Relaxed structures from a DFT study of interstitial H near the interface of amorphous Al2O3 on SnO(001)

They can include metastable forms and reference structures, such as a clean host or a free molecule. Learned potentials proposed many of the starting structures, and made any amorphous part.

A periodic cell (Al50HO123Sn48, charge -1), relaxed in r2SCAN+rVV10:
222
Lattice="10.7281 0 0 0 10.7281 0 0 0 28.4067" pbc="T T T"
Sn 1.752 2.044 1.729
Sn 7.085 1.996 1.686
Sn 4.523 4.645 1.689
Sn 9.944 4.766 1.659
Sn 7.154 7.409 1.664
Sn 9.72 10.139 1.67
Sn 1.837 7.459 1.857
Sn 4.313 10.008 1.874
O 8.538 3.407 2.723
O 3.229 6.035 2.843
O 5.912 5.979 2.822
O 8.596 6.092 2.811
O 0.368 8.825 2.826
O 5.667 0.615 2.865
O 0.31 0.767 2.859
O 5.853 3.296 2.949
O 0.483 3.449 2.941
O 3.173 3.35 2.92
O 0.562 6.142 2.925
O 5.731 8.654 2.877
O 8.419 8.778 2.892
O 2.974 0.676 2.981
O 8.336 0.742 2.954
O 3.043 8.697 3.172
Sn 9.767 2.098 4.002
Sn 7.243 4.694 3.96
Sn 9.815 7.445 4
Sn 7.07 10.067 4.04
Sn 4.439 2.006 4.071
Sn 1.854 4.717 4.051
Sn 4.526 7.295 4.075
Sn 1.618 10.129 4.102
Sn 1.76 1.979 6.567
Sn 7.118 1.963 6.56
Sn 4.539 4.613 6.565
Sn 9.904 4.682 6.551
Sn 1.803 7.345 6.564
Sn 7.167 7.334 6.56
Sn 4.374 9.978 6.57
Sn 9.734 10.042 6.563
O 8.54 3.33 7.647
O 3.023 0.6 7.73
O 5.708 0.59 7.664
O 0.345 0.66 7.682
O 3.174 3.283 7.702
O 0.533 6.023 7.743
O 3.209 5.966 7.669
O 5.896 5.954 7.714
O 8.574 6.015 7.693
O 5.746 8.637 7.684
O 0.377 8.702 7.655
O 8.385 0.65 7.767
O 0.488 3.342 7.752
O 5.856 3.271 7.785
O 3.068 8.646 7.806
O 8.43 8.693 7.766
Sn 4.444 1.927 8.87
Sn 9.803 1.992 8.851
Sn 7.226 4.642 8.854
Sn 1.857 4.655 8.859
Sn 4.485 7.29 8.864
Sn 9.848 7.353 8.86
Sn 1.69 10.014 8.865
Sn 7.055 10.007 8.87
Sn 1.777 1.846 11.346
Sn 9.912 4.555 11.309
Sn 7.105 1.893 11.424
Sn 4.614 4.554 11.369
Sn 1.876 7.304 11.385
Sn 7.11 7.294 11.393
Sn 9.713 10.007 11.383
Sn 4.349 9.913 11.482
O 0.307 0.603 12.442
O 3.231 3.183 12.418
O 3.254 5.894 12.442
O 8.612 5.947 12.425
O 5.683 0.542 12.542
O 0.524 3.252 12.488
O 8.567 3.261 12.46
O 0.566 5.947 12.484
O 5.945 5.891 12.538
O 0.351 8.62 12.451
O 2.992 0.528 12.613
O 8.351 0.556 12.605
O 5.736 8.592 12.578
O 8.422 8.6 12.648
O 5.886 3.224 12.657
O 3.041 8.566 12.75
Sn 9.86 7.25 13.472
Sn 1.921 4.53 13.563
Sn 9.84 1.951 13.702
Sn 7.264 4.584 13.718
Sn 4.425 1.902 13.758
Sn 4.475 7.202 13.803
Sn 1.656 9.972 13.794
Sn 7.039 9.962 13.755
O 10.381 4.668 15.686
Al 10.395 6.598 16.018
O 1.509 6.285 16.088
O 3.102 8.823 16.303
Al 1.352 4.521 16.453
O 0.158 8.291 16.661
O 2.565 3.378 16.769
Al 1.936 7.748 16.981
O 0.578 1.492 17.233
O 9.091 6.199 17.203
O 8.864 0.053 17.268
Al 9.546 4.484 17.285
Al 3.858 9.771 17.536
O 8.648 2.995 17.569
Al 9.826 9.288 17.642
Al 2.196 1.963 17.689
O 5.786 3.904 17.695
O 3.443 0.713 17.826
Al 9.705 1.527 17.79
O 8.264 8.531 17.949
O 5.634 9.393 17.933
O 0.44 4.551 18.04
Al 7.328 10.173 18.149
Al 6.982 2.873 18.375
O 4.195 6.907 18.372
O 1.626 7.095 18.645
O 6.671 1.16 18.684
O 6.688 6.5 18.72
Al 8.384 6.924 18.797
Al 5.562 7.847 18.876
Al 5.821 4.994 19.043
O 2.844 9.356 18.966
O 10.625 9.458 19.236
Al 0.529 5.787 19.346
O 9.584 1.338 19.534
O 2.169 1.946 19.582
O 9.507 5.617 19.618
Al 3.231 6.23 19.626
Al 2.954 0.266 19.756
O 7.07 3.937 19.851
Al 1.449 8.568 19.903
O 7.745 10.137 19.928
O 1.968 5.016 20.152
O 4.582 5.21 20.341
Al 9.573 10.339 20.433
Al 6.385 0.653 20.458
O 8.359 7.591 20.521
O 4.498 0.56 20.617
O 5.683 8.397 20.598
Al 2.132 3.311 20.717
O 0.436 7.199 20.75
Al 10.054 2.182 20.963
O 2.95 7.362 21.012
O 1.869 9.965 21.066
Al 9.321 6.295 21.292
Al 7.437 8.886 21.374
O 6.269 2.158 21.465
O 0.614 3.185 21.533
Al 7.23 3.743 21.642
O 10.281 0.632 21.741
O 3.59 3.17 21.71
H 9.168 9.345 21.719
Al 4.471 7.931 21.799
Al 4.601 1.763 21.939
O 8.873 3.084 21.877
O 7.845 5.488 22.009
Al 1.448 6.42 22.056
O 6.8 10.531 22.066
Al 4.333 4.857 22.152
O 10.574 5.545 22.43
O 5.038 6.503 22.636
Al 2.101 9.456 22.715
O 2.639 5.282 22.886
O 3.869 9.187 22.912
Al 10.126 3.863 22.974
O 5.884 4.208 22.998
O 7.159 8.129 23.002
Al 6.756 6.314 23.104
O 1.473 7.835 23.211
Al 7.393 0.591 23.497
Al 10.574 0.643 23.454
O 4.359 1.059 23.536
O 1.384 10.595 23.835
O 10.634 2.328 23.933
O 9.002 0.031 24.031
O 7.286 2.236 24.108
Al 4.686 9.958 24.291
O 9.12 4.339 24.389
Al 2.654 4.799 24.623
Al 5.832 3.304 24.659
O 3.957 3.62 24.701
O 6.454 10.36 24.749
O 7.12 6.574 24.823
Al 6.991 8.4 24.799
Al 1.446 7.418 24.913
Al 3.724 1.793 25.095
O 5.179 8.369 25.169
O 1.094 4.285 25.279
Al 8.365 2.942 25.449
O 2.904 6.426 25.376
O 10.681 6.682 25.464
Al 0.509 2.516 25.622
O 3.611 10.553 25.594
O 2.109 1.786 25.748
Al 10.097 4.986 25.728
O 1.414 8.879 25.804
Al 9.116 10.59 25.814
Al 1.682 10.692 25.785
O 5.299 1.965 25.866
O 6.951 3.983 25.901
O 8.517 8.842 25.938
O 10.703 0.567 25.99
Al 4.348 7.19 26.24
Al 7.056 5.675 26.329
Al 6.338 0.668 26.363
O 8.032 1.144 26.392
O 9.846 3.275 26.484
Al 9.606 7.533 26.647
O 8.761 5.962 26.856
O 5.55 6.21 26.99
Al 3.9 9.955 27.338
O 3.444 8.206 27.394
O 5.55 10.438 27.544
Al 1.612 8.653 27.585
O 2.157 10.366 27.684
O 10.687 8.112 27.89

A periodic cell (Al50HO123Sn48, charge +1), relaxed in r2SCAN+rVV10:
222
Lattice="10.7281 0 0 0 10.7281 0 0 0 28.4067" pbc="T T T"
Sn 1.796 1.926 1.726
Sn 7.127 1.906 1.706
Sn 4.52 4.557 1.715
Sn 9.932 4.669 1.678
Sn 7.165 7.318 1.69
Sn 9.787 10.03 1.667
Sn 1.859 7.324 1.858
Sn 4.391 9.903 1.875
O 8.548 3.322 2.796
O 5.739 0.526 2.908
O 0.385 0.652 2.899
O 0.49 3.336 2.936
O 3.224 5.911 2.925
O 5.898 5.897 2.858
O 8.58 6.003 2.86
O 0.417 8.713 2.858
O 8.475 8.692 2.904
O 3.049 0.569 2.998
O 8.403 0.66 2.976
O 3.18 3.24 2.958
O 5.859 3.213 2.96
O 0.549 6.025 2.957
O 5.794 8.568 2.956
O 3.089 8.579 3.171
Sn 9.816 1.991 4.011
Sn 7.236 4.606 3.984
Sn 9.84 7.349 4.011
Sn 4.473 1.908 4.075
Sn 1.847 4.596 4.065
Sn 4.538 7.206 4.103
Sn 1.687 10.014 4.099
Sn 7.141 9.982 4.055
Sn 1.807 1.88 6.534
Sn 7.162 1.874 6.529
Sn 4.535 4.54 6.534
Sn 9.899 4.579 6.516
Sn 1.826 7.247 6.533
Sn 7.188 7.246 6.529
Sn 4.454 9.907 6.545
Sn 9.814 9.94 6.53
O 8.548 3.231 7.645
O 3.107 0.521 7.701
O 5.788 0.518 7.671
O 0.426 0.554 7.672
O 8.466 0.552 7.709
O 0.497 3.236 7.693
O 3.183 3.201 7.683
O 5.867 3.2 7.72
O 0.522 5.915 7.698
O 3.202 5.884 7.667
O 5.887 5.88 7.687
O 8.565 5.915 7.668
O 0.438 8.599 7.656
O 3.128 8.567 7.734
O 5.809 8.565 7.678
O 8.491 8.596 7.711
Sn 4.487 1.858 8.844
Sn 9.849 1.892 8.82
Sn 1.853 4.558 8.828
Sn 7.224 4.555 8.825
Sn 4.509 7.217 8.837
Sn 9.871 7.251 8.829
Sn 1.768 9.921 8.838
Sn 7.137 9.92 8.841
Sn 1.823 1.789 11.311
Sn 4.622 4.495 11.33
Sn 9.942 4.459 11.277
Sn 1.912 7.212 11.326
Sn 7.14 7.204 11.333
Sn 9.785 9.926 11.317
Sn 7.155 1.818 11.372
Sn 4.417 9.86 11.417
O 0.377 0.512 12.396
O 3.258 3.124 12.37
O 8.594 3.165 12.419
O 3.275 5.841 12.406
O 0.583 5.857 12.42
O 8.628 5.852 12.372
O 0.408 8.531 12.391
O 3.061 0.47 12.547
O 5.75 0.482 12.501
O 8.419 0.462 12.517
O 0.553 3.167 12.458
O 5.958 5.83 12.5
O 5.794 8.529 12.501
O 8.478 8.509 12.537
O 5.914 3.163 12.572
O 3.098 8.515 12.63
Sn 9.895 7.168 13.397
Sn 1.942 4.463 13.573
Sn 4.471 1.842 13.701
Sn 9.883 1.856 13.664
Sn 7.283 4.504 13.671
Sn 4.51 7.149 13.741
Sn 1.719 9.894 13.721
Sn 7.109 9.877 13.686
O 10.452 4.625 15.665
Al 10.392 6.574 15.952
O 1.5 6.287 16.087
O 3.068 8.826 16.348
Al 1.321 4.581 16.628
O 0.103 8.26 16.626
O 2.572 3.517 16.983
O 8.94 6.14 16.985
Al 1.884 7.755 16.98
O 8.856 0.089 17.224
O 0.538 1.664 17.229
Al 9.488 4.455 17.157
O 8.599 3.006 17.503
Al 3.839 9.826 17.529
O 5.793 4.106 17.6
Al 9.847 9.343 17.604
O 3.382 0.747 17.796
Al 9.668 1.564 17.805
Al 2.169 2.027 17.758
O 5.616 9.44 17.908
O 8.292 8.6 17.965
O 0.243 4.737 18.116
Al 7.288 10.273 18.12
Al 6.928 3.019 18.303
O 4.303 6.76 18.436
Al 8.359 6.926 18.485
O 6.64 1.289 18.597
O 1.662 7.143 18.663
O 6.718 6.684 18.879
Al 5.496 7.948 18.929
Al 5.738 5.176 18.982
O 2.984 9.37 19.032
O 10.69 9.495 19.166
O 9.546 1.287 19.522
Al 0.443 5.959 19.459
O 2.186 1.972 19.611
O 7.087 4.111 19.735
Al 3.217 6.198 19.672
O 9.431 6.246 19.683
Al 2.985 0.311 19.793
Al 1.532 8.628 19.919
O 7.599 10.229 19.901
O 1.887 5.046 20.184
Al 6.39 0.848 20.395
O 4.566 5.184 20.385
Al 9.464 10.126 20.372
O 4.537 0.63 20.608
O 5.636 8.456 20.652
Al 2.08 3.325 20.768
O 0.537 7.357 20.832
Al 9.948 2.057 21.002
O 2.993 7.388 21.014
O 8.828 8.549 21.112
O 1.888 10.042 21.07
O 6.226 2.354 21.356
Al 7.245 3.944 21.524
Al 7.164 9.073 21.481
O 0.572 3.009 21.559
Al 9.409 6.798 21.559
O 10.008 0.43 21.76
O 3.544 3.196 21.763
O 8.833 3.166 21.797
Al 4.62 1.834 21.936
O 7.816 5.782 21.873
Al 4.454 7.948 21.886
O 6.818 0.014 22.074
Al 1.501 6.449 22.077
Al 4.342 4.868 22.187
O 10.665 5.501 22.275
O 4.993 6.516 22.695
Al 2.093 9.501 22.723
Al 10.115 3.896 22.891
O 2.657 5.315 22.897
O 3.858 9.25 22.937
O 5.971 4.309 22.991
Al 6.732 6.397 23.116
O 6.849 8.295 23.057
H 9.439 7.436 23.165
O 1.546 7.861 23.24
Al 10.482 0.599 23.452
O 4.395 1.114 23.534
Al 7.388 0.641 23.581
O 1.329 10.631 23.818
O 10.487 2.302 23.916
O 7.296 2.29 24.12
O 8.953 10.717 24.105
O 9.136 4.427 24.321
Al 4.68 10.01 24.31
Al 5.859 3.375 24.647
Al 2.662 4.843 24.618
O 3.99 3.686 24.664
O 7.115 6.663 24.834
O 6.423 10.423 24.808
Al 1.47 7.464 24.934
Al 6.945 8.473 24.869
Al 3.733 1.866 25.071
O 1.084 4.304 25.196
O 5.139 8.448 25.276
Al 8.39 3.03 25.394
O 2.909 6.451 25.417
O 0.004 6.725 25.539
Al 0.48 2.551 25.56
O 3.586 10.618 25.585
O 2.093 1.844 25.68
Al 10.113 5.043 25.677
Al 1.665 0.031 25.756
O 1.415 8.943 25.806
O 5.293 2.046 25.876
O 6.976 4.056 25.88
Al 9.1 10.63 25.889
O 10.694 0.612 26.023
O 8.492 8.888 26.033
Al 7.067 5.74 26.331
Al 4.337 7.215 26.293
Al 6.319 0.754 26.406
O 8.018 1.19 26.441
O 9.849 3.346 26.443
Al 9.614 7.577 26.677
O 8.766 6.013 26.865
O 5.567 6.259 27.034
Al 3.888 9.995 27.292
O 3.416 8.245 27.438
Al 1.604 8.725 27.569
O 5.497 10.549 27.6
O 2.168 10.422 27.711
O 10.7 8.172 27.938

A periodic cell (Al50HO123Sn48, charge +1), relaxed in r2SCAN+rVV10:
222
Lattice="10.7281 0 0 0 10.7281 0 0 0 28.4067" pbc="T T T"
Sn 1.72 2.049 1.73
Sn 7.054 1.99 1.684
Sn 4.496 4.641 1.677
Sn 9.923 4.753 1.658
Sn 7.117 7.402 1.656
Sn 9.665 10.145 1.676
Sn 1.791 7.459 1.869
Sn 4.258 10.019 1.904
O 8.517 3.391 2.704
O 0.271 0.76 2.843
O 3.194 6.046 2.811
O 5.881 5.977 2.813
O 8.566 6.079 2.785
O 5.678 8.655 2.846
O 0.314 8.82 2.818
O 5.625 0.613 2.858
O 8.296 0.729 2.948
O 5.83 3.293 2.93
O 0.46 3.442 2.94
O 3.152 3.355 2.902
O 0.532 6.134 2.917
O 8.37 8.765 2.876
O 2.933 0.682 2.988
O 2.996 8.702 3.157
Sn 7.219 4.686 3.945
Sn 9.735 2.089 3.997
Sn 1.831 4.714 4.042
Sn 9.771 7.433 3.99
Sn 7.027 10.055 4.031
Sn 4.411 2.016 4.066
Sn 4.494 7.286 4.058
Sn 1.565 10.129 4.098
Sn 1.74 1.948 6.514
Sn 7.099 1.933 6.506
Sn 4.527 4.594 6.51
Sn 9.89 4.642 6.496
Sn 1.784 7.313 6.508
Sn 7.149 7.303 6.504
Sn 4.354 9.96 6.515
Sn 9.713 10.002 6.51
O 0.328 0.615 7.629
O 5.689 0.567 7.62
O 3.159 3.26 7.634
O 8.526 3.288 7.593
O 3.195 5.944 7.619
O 8.558 5.974 7.631
O 5.727 8.617 7.624
O 0.357 8.661 7.605
O 3.003 0.579 7.683
O 8.365 0.61 7.707
O 0.47 3.298 7.704
O 5.841 3.252 7.727
O 5.882 5.934 7.671
O 0.52 5.98 7.688
O 3.051 8.622 7.741
O 8.412 8.651 7.713
Sn 4.426 1.906 8.805
Sn 9.784 1.947 8.788
Sn 1.846 4.619 8.794
Sn 7.216 4.609 8.79
Sn 4.471 7.269 8.798
Sn 9.832 7.308 8.796
Sn 1.673 9.977 8.8
Sn 7.037 9.973 8.805
Sn 1.767 1.799 11.238
Sn 9.918 4.467 11.217
Sn 7.102 1.847 11.316
Sn 4.614 4.515 11.259
Sn 1.886 7.219 11.253
Sn 7.113 7.242 11.275
Sn 4.365 9.886 11.342
Sn 9.709 9.944 11.261
O 3.226 3.141 12.3
O 8.612 5.87 12.325
O 0.361 8.542 12.334
O 0.313 0.509 12.363
O 0.523 3.169 12.437
O 8.566 3.186 12.382
O 3.259 5.842 12.364
O 0.582 5.863 12.402
O 2.99 0.488 12.501
O 5.683 0.512 12.46
O 8.351 0.489 12.491
O 5.942 5.871 12.466
O 5.752 8.567 12.451
O 5.879 3.196 12.556
O 3.056 8.524 12.572
O 8.436 8.528 12.551
Sn 9.869 7.179 13.324
Sn 1.941 4.458 13.468
Sn 4.418 1.856 13.633
Sn 9.826 1.861 13.602
Sn 7.26 4.53 13.609
Sn 1.657 9.904 13.618
Sn 7.042 9.909 13.639
Sn 4.491 7.172 13.654
O 10.478 4.548 15.586
Al 10.379 6.509 15.831
O 1.5 6.272 15.989
Al 1.408 4.54 16.409
O 3.066 8.797 16.469
O 0.077 8.162 16.65
O 2.659 3.52 16.914
O 8.949 6.021 16.911
Al 1.846 7.706 16.913
Al 9.583 4.365 17.093
O 0.673 1.569 17.227
O 8.958 0.051 17.442
Al 3.921 9.745 17.579
Al 2.285 2.035 17.661
O 8.755 2.945 17.689
O 5.899 4.032 17.729
Al 9.89 9.261 17.659
O 3.579 0.757 17.756
Al 9.845 1.508 17.905
O 0.358 4.702 18
O 8.341 8.512 17.997
O 5.676 9.394 18.009
Al 7.392 10.189 18.285
Al 7.056 2.974 18.438
Al 8.386 6.812 18.371
O 4.423 6.724 18.525
O 1.791 7.097 18.626
O 6.833 1.247 18.797
O 6.819 6.627 19.005
Al 5.607 7.905 19.033
Al 5.815 5.127 19.085
O 0.152 9.372 19.122
O 3.058 9.51 19.204
Al 0.55 5.878 19.331
Al 3.347 0.52 19.55
O 2.335 1.994 19.573
O 9.472 6.113 19.582
O 10.05 1.251 19.661
Al 3.291 6.137 19.693
O 7.142 4.063 19.876
Al 1.68 8.472 19.927
O 7.542 10.004 20.037
O 1.956 4.98 20.145
Al 6.524 0.758 20.545
O 4.615 5.154 20.472
Al 10.597 10.42 20.509
O 4.651 0.627 20.678
Al 2.155 3.303 20.791
O 0.557 7.152 20.755
O 5.663 8.36 20.769
O 2.983 7.383 21.012
Al 10.015 2.127 21.174
O 1.411 9.77 21.216
Al 9.413 6.478 21.367
O 6.313 2.29 21.506
Al 7.207 9.042 21.548
O 0.658 3.079 21.636
O 8.993 8.312 21.596
Al 7.25 3.887 21.653
O 3.607 3.155 21.803
O 8.882 3.209 21.904
O 7.836 5.755 21.944
Al 4.427 7.922 21.948
O 10.092 0.534 21.976
Al 4.683 1.801 22.03
Al 1.456 6.385 22.117
O 6.85 10.683 22.195
Al 4.346 4.835 22.263
O 10.571 5.546 22.43
H 9.233 8.523 22.514
O 4.958 6.497 22.777
Al 1.989 9.406 22.84
O 2.625 5.265 22.912
O 3.768 9.233 22.954
Al 10.119 3.911 23.074
O 5.995 4.32 23.073
O 6.916 8.239 23.129
Al 6.704 6.347 23.191
O 1.423 7.773 23.295
O 4.38 1.068 23.598
Al 7.373 0.605 23.699
Al 10.501 0.612 23.724
O 1.365 10.614 23.902
O 10.503 2.339 24.008
O 7.289 2.27 24.192
O 8.931 10.634 24.173
O 9.075 4.405 24.44
Al 4.618 9.979 24.378
Al 5.844 3.347 24.744
O 3.973 3.653 24.684
Al 2.64 4.812 24.661
O 7.114 6.621 24.894
Al 6.88 8.435 24.946
O 6.38 10.383 24.877
Al 1.403 7.406 25.021
Al 3.714 1.813 25.151
O 1.041 4.319 25.23
O 5.073 8.386 25.232
O 2.858 6.416 25.447
Al 8.356 2.972 25.53
O 10.614 6.717 25.541
Al 0.49 2.58 25.657
O 3.581 10.614 25.681
O 2.075 1.837 25.767
Al 10.034 5.033 25.804
O 10.661 0.573 25.935
O 5.277 2.022 25.938
O 1.404 8.895 25.854
Al 1.676 10.715 25.874
O 6.948 4.015 25.982
Al 9.06 10.562 25.979
O 8.415 8.843 26.077
Al 4.278 7.211 26.327
Al 7.021 5.707 26.407
Al 6.293 0.723 26.484
O 8.004 1.17 26.465
O 9.841 3.317 26.536
Al 9.531 7.548 26.75
O 8.722 5.964 26.933
O 5.501 6.231 27.022
O 3.392 8.24 27.462
Al 3.855 9.991 27.476
O 5.517 10.456 27.622
Al 1.565 8.676 27.666
O 2.086 10.404 27.723
O 10.622 8.187 27.927

A periodic cell (Al50HO123Sn48, net moment 1 μB), relaxed in r2SCAN+rVV10:
222
Lattice="10.7281 0 0 0 10.7281 0 0 0 28.4067" pbc="T T T"
Sn 7.045 2.013 1.71
Sn 1.707 2.089 1.75
Sn 4.481 4.683 1.712
Sn 9.896 4.765 1.692
Sn 7.125 7.406 1.692
Sn 9.674 10.153 1.71
Sn 1.791 7.5 1.89
Sn 4.271 10.057 1.916
O 8.491 3.392 2.738
O 5.872 6.003 2.849
O 3.184 6.098 2.835
O 8.557 6.08 2.83
O 5.688 8.684 2.847
O 5.629 0.642 2.881
O 8.304 0.723 2.938
O 0.271 0.784 2.854
O 5.806 3.32 2.937
O 3.129 3.4 2.918
O 0.522 6.156 2.903
O 0.329 8.84 2.852
O 8.382 8.766 2.899
O 2.938 0.721 2.973
O 0.437 3.465 2.96
O 3.013 8.756 3.149
Sn 9.725 2.101 4.031
Sn 7.197 4.699 3.996
Sn 9.774 7.446 4.033
Sn 4.395 2.051 4.094
Sn 1.809 4.751 4.074
Sn 4.491 7.332 4.091
Sn 7.031 10.071 4.06
Sn 1.579 10.169 4.126
Sn 7.135 1.92 6.511
Sn 1.777 1.952 6.52
Sn 4.564 4.59 6.522
Sn 9.93 4.63 6.509
Sn 1.828 7.311 6.519
Sn 7.191 7.284 6.514
Sn 4.394 9.954 6.521
Sn 9.755 9.991 6.513
O 0.362 0.615 7.63
O 5.724 0.558 7.632
O 3.194 3.263 7.645
O 8.558 3.271 7.598
O 3.234 5.947 7.631
O 8.598 5.957 7.647
O 5.771 8.605 7.623
O 0.401 8.659 7.614
O 3.038 0.581 7.683
O 8.402 0.593 7.708
O 5.875 3.241 7.73
O 0.505 3.296 7.72
O 5.922 5.922 7.684
O 0.559 5.977 7.693
O 8.454 8.635 7.714
O 3.094 8.625 7.752
Sn 4.458 1.902 8.823
Sn 9.816 1.936 8.805
Sn 1.881 4.619 8.82
Sn 7.251 4.593 8.812
Sn 4.512 7.268 8.817
Sn 9.871 7.303 8.814
Sn 1.71 9.982 8.814
Sn 7.074 9.961 8.817
Sn 1.869 1.768 11.218
Sn 10.022 4.416 11.2
Sn 1.984 7.156 11.234
Sn 7.205 7.171 11.237
Sn 9.814 9.901 11.207
Sn 7.201 1.788 11.276
Sn 4.697 4.454 11.251
Sn 4.461 9.827 11.299
O 0.408 0.476 12.332
O 3.315 3.097 12.339
O 8.708 5.814 12.322
O 0.452 8.506 12.305
O 5.781 0.446 12.434
O 0.621 3.135 12.448
O 8.661 3.132 12.362
O 0.68 5.825 12.423
O 3.347 5.785 12.379
O 5.843 8.503 12.42
O 3.09 0.44 12.476
O 8.45 0.436 12.466
O 5.974 3.126 12.539
O 6.034 5.808 12.459
O 8.523 8.476 12.511
O 3.149 8.472 12.557
Sn 9.958 7.148 13.294
Sn 2.027 4.414 13.491
Sn 4.524 1.783 13.615
Sn 9.914 1.802 13.575
Sn 7.355 4.466 13.585
Sn 4.59 7.127 13.636
Sn 7.139 9.847 13.599
Sn 1.749 9.86 13.583
O 10.506 4.56 15.577
Al 10.415 6.524 15.814
O 1.517 6.264 16.057
Al 1.407 4.521 16.447
O 3.081 8.814 16.438
O 0.098 8.193 16.662
O 8.943 6.053 16.858
Al 1.872 7.727 16.93
Al 9.541 4.38 17.033
O 2.606 3.532 17.122
O 8.885 0.062 17.305
O 0.571 1.629 17.317
O 8.633 2.984 17.558
Al 9.858 9.298 17.604
Al 3.853 9.809 17.587
O 5.809 4.061 17.666
Al 9.695 1.542 17.849
Al 2.182 2.032 17.837
O 3.376 0.723 17.941
O 8.291 8.553 17.932
O 0.275 4.691 18.022
O 5.638 9.429 17.976
Al 7.319 10.234 18.146
Al 6.966 2.997 18.35
Al 8.339 6.85 18.294
O 4.369 6.697 18.49
O 6.692 1.258 18.68
O 1.713 7.115 18.661
O 6.762 6.648 18.911
Al 5.733 5.157 19.012
Al 5.536 7.92 18.954
O 3.04 9.319 19.115
O 10.687 9.43 19.199
Al 0.488 5.897 19.3
O 9.453 6.23 19.528
O 9.581 1.262 19.583
O 2.156 1.946 19.72
Al 3.224 6.161 19.67
Al 2.996 0.282 19.821
O 7.093 4.091 19.803
Al 1.54 8.593 19.909
O 7.659 10.142 19.94
O 1.859 5.04 20.227
Al 6.405 0.797 20.441
O 4.547 5.137 20.421
Al 9.52 10.149 20.41
O 4.545 0.582 20.658
O 5.676 8.412 20.687
Al 2.092 3.325 20.827
O 0.502 7.228 20.819
Al 9.991 2.055 21.048
O 2.99 7.348 21.04
O 1.856 9.982 21.093
Al 9.367 6.805 21.242
O 8.935 8.548 21.29
O 6.217 2.305 21.412
Al 7.208 9.043 21.516
O 0.542 3.138 21.615
Al 7.231 3.855 21.561
O 10.07 0.44 21.814
O 8.839 3.144 21.841
O 3.555 3.167 21.817
O 7.928 5.871 21.884
Al 4.472 7.934 21.906
Al 4.607 1.78 21.98
Al 1.604 6.478 22.05
O 6.859 10.71 22.091
Al 4.355 4.837 22.222
O 10.577 5.646 22.581
O 4.999 6.492 22.707
Al 2.103 9.488 22.751
O 2.636 5.281 22.91
Al 10.092 3.779 22.998
O 6.05 4.341 22.992
O 3.861 9.218 22.959
Al 6.747 6.354 23.122
O 6.902 8.249 23.074
O 1.51 7.844 23.235
H 10.309 6.05 23.436
Al 10.509 0.544 23.536
Al 7.387 0.596 23.622
O 4.383 1.063 23.567
O 10.522 2.256 23.947
O 1.368 10.603 23.853
O 7.299 2.26 24.118
O 8.957 10.662 24.121
O 9.133 4.37 24.369
Al 4.662 9.954 24.382
O 4.013 3.655 24.638
Al 5.871 3.337 24.681
Al 2.662 4.797 24.652
O 7.183 6.617 24.823
O 6.417 10.378 24.819
Al 6.931 8.429 24.891
Al 1.47 7.435 24.952
Al 3.745 1.795 25.121
O 1.074 4.264 25.225
O 5.135 8.368 25.224
O 10.64 6.683 25.326
O 2.89 6.411 25.419
Al 8.369 2.925 25.484
Al 0.493 2.486 25.62
O 2.108 1.812 25.724
O 3.616 10.598 25.665
Al 10.092 4.972 25.76
O 1.444 8.886 25.829
O 5.313 2.017 25.892
O 6.989 4.005 25.903
Al 9.106 10.57 25.92
Al 1.704 10.697 25.864
O 10.701 0.566 25.985
O 8.474 8.836 25.998
Al 7.082 5.692 26.334
Al 4.329 7.196 26.308
Al 6.324 0.714 26.442
O 8.029 1.171 26.4
O 9.851 3.271 26.472
Al 9.593 7.521 26.618
O 8.803 5.933 26.825
O 5.561 6.198 26.954
O 3.443 8.218 27.443
Al 3.896 9.976 27.488
O 5.565 10.432 27.57
Al 1.614 8.639 27.654
O 2.123 10.374 27.704
O 10.692 8.062 27.82
